First-principles data

Crystal & Space group & Method & Result \\
\hline
C11H9F2N3O2 & P21 & r²SCAN+rVV10 & mean Bader charge on carbon atoms 0.40 e; mean Bader charge on hydrogen atoms 0.10 e; mean Bader charge on oxygen atoms -1.19 e; mean Bader charge on nitrogen atoms -0.52 e; mean Bader charge on fluorine atoms -0.69 e \\
hexagonal perovskite rubidium nickel chloride & - & r²SCAN+U & average electron effective mass 11.00 m_e \\
Sc2InSe & R3m & DFT-r2SCAN & formation energy from the elements -1.08 eV atom⁻¹ \\
TaS2BrCl & P-1 & DFT-HSE06 & calculated E_gap 2.39 eV \\
Ra2BiCmO6 & C2/m & DFT-r2SCAN & VB1–VB2 splitting in the spin channel of the VBM 0.24 eV \\
SrAg3In & Imma & DFT-r2SCAN & PDOS(EF) of strontium 4d orbitals per eV per atom of Sr 0.72; PDOS(EF) of silver 4d orbitals per eV per atom of Ag 0.052; PDOS(EF) of indium 5s orbitals per eV per atom of In 0.095; PDOS(EF) of indium 5p orbitals per eV per atom of In 0.94 \\
NiP4O11 & P21/c & r²SCAN+U & mean Bader charge on nickel atoms 1.51 e; mean Bader charge on phosphorus atoms 3.88 e; mean Bader charge on oxygen atoms -1.55 e \\
Rb3Na3ZnF8 & R-3m & DFT-r2SCAN & minimum Zn–F interatomic distance 2.07 Å; minimum Na–F interatomic distance 2.33 Å; minimum Rb–F interatomic distance 2.74 Å \\